Calculated properties

We ran rev-vdW-DF2 on r2SCAN+rVV10 geometries on one Ne atom in low-k organosilicate glass (SiCOH) with a 2:3 CH3:Si ratio (Si₂₇C₁₈O₄₅H₅₄ supercell) (diffusion bottleneck in a single cell, its center 1.91 Å from the closest atom of the guest-free glass, closest contact d(Ne–H) = 2.45 Å) (remark: not checked against measurements; the glass is a bond-switching model; a lower path may be missing) and found that its permeation barrier (highest point on the lowest-barrier path through the glass, relative to the free gas) is 0.03 eV and its migration energy Em (deepest site to the peak of the lowest-barrier path across the glass) is 0.14 eV.

When the reaction Mg (adatom) + Ga (top layer) → Mg (top layer) + Ga (adatom) (incorporation of an adatom) on clean GaN (11-20) facet (slab model with a 1.14 nm² lateral cell) is calculated with r2SCAN+rVV10, the avg. Mg-substrate bond distance (adatom) is 2.74 Å and the average Mg–host bond length for Mg in the top layer is 2.03 Å.

When the reaction Ni(CH2CHCH2)(Cp)* → Ni(CH2CHCH)(Cp)* + H* on Ni/Si-terminated NiSi(111) precovered with 2.6 Si per nm² (slab area 1.16 × 10⁻¹⁴ cm² per cell) is calculated with rev-vdW-DF2 (remark: this method missed its lab check on clean surfaces' barriers; the clean surface was searched harder than the layer; it binds differently on the clean surface), the change in transition-state energy from the clean surface, with both energies relative to the gas is -0.01 eV.

When a Si dangling bond (backed by two Si and one O) with added NH2 near the interface of HfO2 on Si(001) (0.5 Å deep in Si, interface 1, top HfO₂/Si(001) interface) is calculated with HISS (remark: one site in one model; shallow levels aren't counted; a lower structure may be missing), the stable charge state throughout the Si band gap is 0.00 e.

We ran transition-state theory on rev-vdW-DF2//r2SCAN+rVV10 on the ligand transfer F* + CCl4 → Cl* + CFCl3, which hands Cl to a top Zn atom (originally bonded to 4 F and 1 O) on fluorinated wurtzite ZnO(10-10), with 11.9 F per nm² (1.34 nm² cell) (remark: r2SCAN+rVV10 missed its lab check on barriers; a higher saddle may lie on the way; the surface is metastable, as it has a lower form) and found that its log10 r (r in s⁻¹ per free site) from the gas phase at 1 Torr, 150 °C is -1.8, its log10 r (r in s⁻¹ per free site) from the gas phase at 1 Torr, 250 °C is -1.1, its log10 r (r in s⁻¹ per free site) from the gas phase at 1 Torr, 350 °C is -0.6, its log10 of the rate coefficient in s⁻¹ for crossing the activation barrier from the adsorbed state, 150 °C is 5.5, its log10 of the rate coefficient in s⁻¹ for crossing the activation barrier from the adsorbed state, 250 °C is 6.8 and its log10 of the rate coefficient in s⁻¹ for crossing the activation barrier from the adsorbed state, 350 °C is 7.7.

We ran harmonic transition-state theory on r2SCAN+rVV10//rev-vdW-DF2 on dissociation of adsorbed C₂H₄ into 2 adsorbed CH₂ on Pt(111) (remark: the same calculation in rev-vdW-DF2 missed its lab check on barriers) and found that its log10 of the forward rate constant in s⁻¹ at 200 °C is -7.4, its log10 of the forward rate constant in s⁻¹ at 300 °C is -3.8, its log10 of the forward rate constant in s⁻¹ at 400 °C is -1.3, its base-10 logarithm of the per-site reverse rate constant in s⁻¹ at 300 °C and unit coverages is 0.1 and its common logarithm of the reaction probability per molecule striking the surface from the gas at 300 °C is -5.8.

When a free-standing (101) film of 8 cation layers cut from polar orthorhombic (Pca21) HfO2 (polar axis c, with 1 NH3 taken up on each face per 36 Å² cell) is calculated with r2SCAN+rVV10 (remark: not checked against measurements; it may have no barrier to the lower form; only metastable), the relaxation of the metal-layer spacing d_7,8 compared with the bulk crystal (first layer on the positive side of the polarization) is -7.4 %.

When a single water molecule incorporated molecularly or as two hydroxyl groups in amorphous indium gallium zinc oxide (In:Ga:Zn = 1:1:2) (at a site beside a void where it rests at charge 0 as two hydroxyls, with O bonded to Ga at 1.86 Å, In at 2.21 Å, and O bonded to Zn at 1.96 Å, Zn at 2.11 Å, In at 2.22 Å, Fermi level at the conduction band minimum, against water vapour) is calculated with HSE06 (relaxed in HSE06) (remark: a learned potential made the glass; not checked against measurements, and a related check on crystals missed; without dispersion; one site in one model), the formation energy in charge state 0 is -0.91 eV.

When polar orthorhombic (Pca21) HfO2 with Si on 6.25% of the cation sites ((001) film at -1% biaxial strain, one quasi-random Hf30Si2O64 cell, uniform polarization reversal with oxygen crossing the cation planes, through Pbcm) is calculated with r2SCAN+rVV10, the mean anion–cation relative displacement is 0.790 Å and the path-averaged effective charge of an anion is -2.03 e.

When trimethylaluminium on clean Ta(110) (intact molecule, surface coverage 0.81 nm^-2) is calculated with rev-vdW-DF2 (remark: the same calculation in r2SCAN+rVV10 missed its lab check; counts from the monomer, though the vapour can be largely dimers; at best metastable, as a reacted form is lower in r2SCAN+rVV10), the adsorption energy, defined as E(adsorbate/surface) − E(surface) − E(free adsorbate) is -1.73 eV.

When a Ga atom (bonded to 4 O; 3.86 Å from the defect) at an O vacancy holding two H (charge +2; as one H on metal and a hydroxyl; the missing O was bonded to 2 Ga and 1 Zn; nearest metals Ga at 1.7 Å, Ga at 2.1 Å, Zn at 2.2 Å, Zn at 3.3 Å and Zn at 3.5 Å) in amorphous Ga-Zn oxide (Ga:Zn = 1:1) is calculated with r2SCAN (remark: such values missed their lab check; a learned potential made the glass; the sign means little, as η is near 1), the NQCC C_Q for Ga-71 is -14.1 MHz and the ηQ is 0.99.

We ran RPBE on rescaled r2SCAN geometries on the V_Ti–Ar complex in NTi (Fm-3m) (remark: not checked against measurements; the small cell strains the interstitial, raising its energy) and found that its log10 of the vacancy-to-host-atom ratio at which half of the argon is trapped at 100 °C is -77.6, its log10 of the vacancy-to-host-atom ratio at which half of the argon is trapped at 400 °C is -42.5 and its log10 of the vacancy-to-host-atom ratio at which half of the argon is trapped at 800 °C is -26.2.

We ran rev-vdW-DF2 on cyclo-CCCH₂CH₂CCCHCH adsorbed on Ru(0001) (remark: this method missed its lab check) and found that its reaction energy of formation from gaseous CH₄ and gaseous H₂ is 7.41 eV.

When gaseous Ir(allyl) (name: (allyl)iridium) is calculated with B2GP-PLYP-D3(BJ)//ωB97X-D3(BJ) (remark: not checked against measurements), the vertical ionisation energy (VIE) is 7.15 eV, the IE_ad is 7.11 eV, the vertical first electron affinity is 0.67 eV, the electron affinity (adiabatic) is 0.73 eV and the vertical detachment energy of the anion is 0.71 eV.

We ran harmonic free energies on rev-vdW-DF2 on a layer of adsorbed PF₃ on aluminum-terminated NiAl (100) (slab area 1.0 × 10⁻¹⁴ cm² per cell) (remark: not checked against measurements; rough, and ignores reactions; a lower bound, as no denser layer was counted) and found that its coverage in equilibrium with 10 Pa of PF₃ at 200 °C is 3.0 per nm², its coverage in equilibrium with 10 Pa of PF₃ at 300 °C is 3.0 per nm² and its coverage in equilibrium with 10 Pa of PF₃ at 400 °C is 3.0 per nm².

We ran ωB97M-V without VV10//ωB97X-D3(BJ) on gaseous IrCp(OH2) (name: aqua(cyclopentadienyl)iridium) (remark: a ground state's spin is unsure) and found that its magnitude of the dipole moment is 3.74 D.

When an N atom (in C8H19MoN2; bonded to C and Mo; accepting an H bond from O; one of 2 alike) of the adsorbed product of the step O-Mo(NtBu)2(NMe2)* → O-MoH(NtBu)2* + MeN=CH2 (earlier: Mo(NtBu)2(NMe2)2 binds at O-H and loses NMe2 as HNMe2) on α-cristobalite SiO₂(101) surface with 4.9 single silanol groups per nm² (surface concentration Γ = 0.61 nm⁻²) is calculated with PBEsol ΔSCF on r2SCAN+rVV10 geometries (remark: its lab check passed, but had no case like this; the product may have lower forms), the N 1s BE (vs. E_vac of the adsorbate-free surface, one-point calibration to experiment) is 403.11 eV.

We ran ωB97M-V//ωB97X-D3(BJ) on the gas-phase dissociation SiH(OMe)2 → Si(OMe)2 + H (remark: not checked against measurements) and found that its energy required to break the bond at T = 0 K is 1.55 eV.

When the rearrangement of Hf(NH)Br₂* into Hf(HBr)NBr* on the Hf/N termination of HfN(100) is calculated with rev-vdW-DF2 (remark: this method puts whole depositions too far uphill; the program warned about an electronic state), the ΔE of reaction with adsorbates at infinite separation is 2.93 eV.

When CCHCHCHC* dissociation to CHCHC* + CHC* on Al₃Ti(110)-Al is calculated with rev-vdW-DF2, the carbon–carbon distance in the transition structure (bond being broken) is 2.16 Å, the magnitude of the imaginary vibrational wavenumber at the saddle point, slab kept rigid is 327 cm-1, the Bader charge on the adsorbate in the transition state (net) is -4.59 e and the zero-point energy contribution to the forward activation barrier is -0.10 eV.

When the polar o-phase of Hf₀.₅Zr₀.₅O₂ (Pca2_1) with Sn substituting 6.25% of the cations and 3.12% of the O sites left vacant without charge compensation (relaxed lattice parameters and positions (zero stress), one Hf₁₅Zr₁₅Sn₂O₆₂ SQS, no configurational averaging) is calculated with HSE06 (remark: not checked against measurements), the cell length a is 5.281 Å, the cell parameter b is 5.033 Å and the c is 5.091 Å.

We ran CCSD(T)//PBE0-D3(BJ) on the gas-phase reaction GeCpCl3 → GeCpCl2 + Cl and found that its reaction enthalpy for bond cleavage at 298 K is 385.6 kJ mol⁻¹.

We ran HSE06 on an N atom (bonded to 3 Si at 1.68 to 1.71 Å; 3.6 Å into the amorphous Si3N4 from the interface at the N face (000-1) of Al0.25Ga0.75N) in a stack of Si3N4 on the polar faces of Al0.25Ga0.75N (remark: one small model of the interface) and found that its ground-state intrinsic atomic orbital charge q_IAO of N is -1.14 e.

When the Os vacancy on Si-terminated CsCl-type OsSi(111) (ideal cut, lowest-energy termination) is calculated with PBEsol (remark: the same calculation in r2SCAN missed its lab check on pure metals' adatoms; a lower path may exist; this ideal face wouldn't be stable in equilibrium), the energy barrier to migration is 3.28 eV and the ΔEf + ΔEm for diffusive transport, stoichiometric crystal at 300 °C is 4.05 eV.